Simulation summary

[B2GP-PLYP-D3(BJ)//ωB97X-D3(BJ)] electron-induced dipolar dissociation of gaseous WO3 into O⁻ and WO2⁺ (remark: not checked against measurements): thermochemical threshold at 0 K = 13.55 eV
[PBEsol ΔSCF on r²SCAN+rVV10 geometries] bare TiN(100), C atom (bonded to H, 2 C and Zr; one of 5 alike) of intact adsorbed ZrCp(NMe2)3, coverage 0.86 per nm² (remark: not checked against measurements; the hole is probably overscreened in this small cell; a charge-transfer final state, so the main line may lie higher): core-level C 1s binding-energy shift (relative to C bonded to H, 2 C and Zr in gaseous ZrCp(NMe2)3, after adding the adsorbate-free surface's work function) = -1.60 eV
[HSE06 ΔSCF on r²SCAN+rVV10 geometries] hydroxylated α-Al2O3(1-102), with 4.1 terminal OH and 4.1 bridging OH per nm², surface O atom (bonded to 4 Al; 2.3 Å below the surface's top heavy atom; one of 10 alike): O 1s ionization potential (IP, relative to vacuum, aligned to one experimental line) = 535.82 eV, XPS chemical shift of O 1s from the substrate component = 0.06 eV
[scalar-relativistic r²SCAN] palladium–tungsten neutral-atom pair in isolation, lowest electronic state found, spin-unrestricted: difference between the numbers of majority- and minority-spin electrons at 0.9 Å = 4, difference between the numbers of majority- and minority-spin electrons at 1 Å = 4, difference between the numbers of majority- and minority-spin electrons at 1.1 Å = 4, difference between the numbers of majority- and minority-spin electrons at 1.2 Å = 4, difference between the numbers of majority- and minority-spin electrons at 1.3 Å = 4, difference between the numbers of majority- and minority-spin electrons at 1.4 Å = 2
[r²SCAN ΔSCF on r²SCAN+rVV10 geometries] Ru(0001), with a full layer of H in fcc hollows, Si atom (in I3Si; bonded to 3 I, and to Ru of the surface) of reacted SiI4 (split into I3Si (on Ru) and I (on Ru)), coverage 0.99 per nm² (remark: not checked against measurements; other products may be lower): ΔE_B(Si 2p3/2) relative to Si bound to 4 I in SiI4(g), with the adsorbate-free work function φ added to the Fermi-referenced E_B = -2.94 eV, silicon 2p3/2 chemical shift (initial-state part, relative to silicon bonded to 4 I in SiI4 vapour, after adding the work function of the surface without adsorbates) = -0.77 eV, core-hole screening part of ΔE_B(Si 2p3/2) relative to Si coordinated by 4 I in SiI4(g), with the adsorbate-free work function Φ added = -2.17 eV
[r²SCAN molecular dynamics] Si(100)-(2×1) with Cl-saturated dimers (1 Cl on each dimer Si), one impact of a neutral 50 eV Ar atom, incident at 55° from the normal, on a line that passes 1.76 Å from Cl 1.9 Å above the top and 0.50 Å from Cl 1.9 Å above the top, slab at 0 K, depths below the host's highest atom, negative above it (remark: one trajectory, not a mean): instantaneous slab kinetic energy (t = 26.6 fs) = 2.35 eV, instantaneous slab kinetic energy (t = 31.1 fs) = 2.67 eV, instantaneous slab kinetic energy (t = 37.6 fs) = 13.52 eV, instantaneous slab kinetic energy (t = 66.6 fs) = 34.31 eV, instantaneous slab kinetic energy (t = 99.3 fs) = 24.82 eV, instantaneous slab kinetic energy (t = 121.6 fs) = 18.20 eV
[rev-vdW-DF2] CHCHCC adsorbed on Cu(111): nearest-neighbour C_ads–Cu_surf distance = 1.92 Å, longest C-C bond length in the adsorbate = 1.42 Å, carbon–hydrogen bond length in the adsorbate = 1.10 Å
[ωB97M-V with measured sublimation enthalpies] reaction Ir(MeCp)(chd)(g) + 9/4 (CH3)3CNH2(g) → Ir(s) + 75/8 C2H4(g) + 9/4 HCN(g), chd: 1,3-cyclohexadiene (remark: this method missed its lab check): enthalpy of reaction at 298 K = 9.11 eV
[binary-encounter-Bethe (BEB) theory on Hartree-Fock orbitals with an ωB97M-V threshold] gaseous InMe2Ph, name: dimethyl(phenyl)indium (remark: not checked against measurements): electron-impact total ionization cross section (TICS) at 10 eV = 0.451 Å², electron-impact total ionization cross section (TICS) at 12 eV = 1.76 Å², electron-impact total ionization cross section (TICS) at 15 eV = 3.94 Å², electron-impact total ionization cross section (TICS) at 20 eV = 8.81 Å², electron-impact total ionization cross section (TICS) at 30 eV = 15.7 Å², electron-impact total ionization cross section (TICS) at 50 eV = 21.5 Å²
[PBE0-D3(BJ) on r²SCAN+rVV10 geometries] amorphous SiCN:H with a hydrogen content of 21 at.% (simulation cell Si46N32C26H28), one HCl molecule, at one cell's bottleneck, in a ring of 11 Si, 5 C and 6 N atoms, centred 1.77 Å from the nearest atom of the undisturbed glass, closest contact H to H 1.42 Å (remark: not checked against measurements; the glass is a bond-switching model; for the intact gas, which may also react with the glass; counted from a lower form of the glass): diffusion barrier (highest point on the lowest-barrier path through the glass, relative to the lowest-energy site) = 1.41 eV
[r2SCAN meta-GGA] Li4Ba3Sb4 (Immm), axes a < b < c (remark: without dispersion, so weakly bound layers or chains may lie too far apart): lattice constant a = 5.024 Å, b lattice parameter = 7.686 Å, c = 16.565 Å
[RPBE-D3//r²SCAN+rVV10] HfCl4 on hydroxylated α-quartz SiO2(0001) with 9.7 geminal (Q2) silanols per nm², coverage 0.70 per nm², intact (remark: the same calculation in r2SCAN+rVV10 missed its lab check): E_ads (negative for stable adsorption) = -0.69 eV
[ωB97M-V//ωB97X-D3(BJ)] gas-phase ligand-exchange reaction ZrF4 + Si2H6 → ZrHF3 + SiH3SiH2F: ratio of the Eckart tunneling-corrected to the uncorrected rate constant for the highest TS at 100 °C = 1, ratio of the Eckart tunneling-corrected to the uncorrected rate constant for the highest TS at 200 °C = 1, ratio of the Eckart tunneling-corrected to the uncorrected rate constant for the highest TS at 300 °C = 1, ratio of the Eckart tunneling-corrected to the uncorrected rate constant for the highest TS at 400 °C = 1
[r²SCAN+rVV10] single Al atom on free-standing graphene with an O-doped divacancy (4 rim C atoms replaced by O), at the transition state for passing through (remark: the spin state depends on the k-mesh): m_Hirshfeld(Al) = 0.02 μ_B, total magnetic moment = 1 μ_B
[HSE06 hybrid DFT] baddeleyite-type hafnium oxide, point defect Mo(Hf), net spin 2 μB at charge 0 and 3 μB at charge -1 (remark: such barriers missed their lab check, and real ones can be far lower): E_b (Marcus), electron capture, q = 0 = 0.02 eV
[ωB97X-D3(BJ)] gas-phase reaction Al(CH3)3 + Si(OH)(CH3)(OSiH3)2 → Al(OSi(CH3)(OSiH3)2)(CH3)2 + CH4, second reactant: a molecular model of a silanol beside a methyl; surface modeled: a low-k organosilicate (remark: the new group bends back onto the metal, which a surface may not allow): entropy of reaction at 298 K and 1 bar = -65.8 J/(mol K), ΔZPE of reaction = 6.4 kJ/mol
[ωB97M-V//ωB97X-D3(BJ)] the gas-phase dissociation Cu(NHMe)⁻ → Cu⁻ + NHMe (remark: not checked against measurements): D(0 K) = 1.73 eV
[RPBE on rescaled rev-vdW-DF2 geometries] Si-terminated MnP-type RhSi(011) with one Si atom replaced by S at a depth of 2.6 Å, axes b < a < c (remark: the same calculation in rev-vdW-DF2 missed its lab check on pure metals): incorporation energy of S in place of Si (vs. gaseous H2S less H2 for S, crystalline Si for the removed atom) = 2.09 eV
[PBE0-D3(BJ)//ωB97X-D3(BJ)] electron-induced dipolar dissociation of gaseous SOCl2 into O⁻ and SCl2⁺ (remark: not checked against measurements): thermochemical threshold at 0 K = 12.32 eV
[ωB97M-V//ωB97X-D3(BJ)] gas-phase electron–CH2FBr collision process yielding the CH2Br⁺ fragment ion, a neutral F atom and 2 free electrons: thermochemical threshold at 0 K = 13.26 eV
[DD-PBE0 on r²SCAN+rVV10 geometries] RP-type layered perovskite Ca2ZrO4, (001) film at +2% biaxial strain, space group Pbca (remark: not checked against measurements): calculated bandgap energy = 6.07 eV
[r²SCAN on r²SCAN+rVV10 geometries] hydroxylated β-Ga2O3(010), with 5.8 terminal OH and 5.8 bridging OH per nm², adsorbed product of the step O-H* + HfCl4 → O-HfCl3* + HCl, coverage 0.73 per nm² (remark: the product may have lower forms): adsorbate-induced VL shift vs. the surface before adsorption = 0.71 eV
[LAK on r²SCAN geometries] a-InZnO (In:Zn = 1:5), Zn atom (bonded to 4 O at 1.91 to 2.13 Å), defect-free, quenched sample 1 (remark: such values missed their lab check; a learned potential made the glass): C_Q (e²qQ/h) of ⁶⁷Zn = 28.3 MHz
[r2SCAN meta-GGA] melt-quenched amorphous InGaZnO4 (quench rate 3 K/ps), Ga atom (bonded to 5 O; 3.11 Å from the defect) at an O vacancy (charge +2; the missing O was bonded to 1 Ga and 2 Zn; nearest metals Ga at 2.0 Å, Zn at 2.1 Å, Zn at 2.7 Å, Ga at 3.1 Å and Ga at 3.1 Å) (remark: not checked against measurements; a learned potential made the glass; the structure isn't a minimum in HSE06; includes a lasting rearrangement of the glass; without the cell's charged background, about 0.2 eV higher per unit of positive charge; with the core hole its sign may differ): initial-state Ga 1s binding energy relative to the average for gallium in the defect-free film = -0.25 eV, initial-state Ga 1s core-level binding energy shift relative to the same atom in the defect-free structure = -0.18 eV